Calculated properties

* orthorhombic SrCaInN (#63), Ba_Ca, 1 in every 8 substituted: PBEsol ΔE_sub 0.98 eV
* trigonal SnGe₁₀Si (#156), Va_Ge⁰ (site 9 of 10), 48-atom host supercell: r2SCAN average displacement of first-nearest-neighbor atoms away from the defect site -0.263 angstrom, maximum host-atom displacement 0.293 angstrom